compound & symmetry & system & functional & result \\
\hline
Ti2AlC & P63/mmc & - & r²SCAN & mean net Bader charge per Ti atom 1.45 e; mean net Bader charge per Al atom -0.82 e; mean net Bader charge per C atom -2.07 e \\
antipolar o-ZrO$_2$ (Pbca) with Ti substituted at 37.5% of the cation sites & - & stress-free, one quasi-random Zr20Ti12O64 cell & r2SCAN+rVV10 & average Bader charge per Ti atom 2.35 e; average Bader charge per Zr atom 2.68 e; average Bader charge per O atom -1.28 e \\